[HSE06] ScGaO₃ (P6₃cm): calculated band gap = 4.98 eV
[vdW-DF3-opt2] ZrTa₃Al₂C₂ (P3m1): calculated band gap = 0.00 eV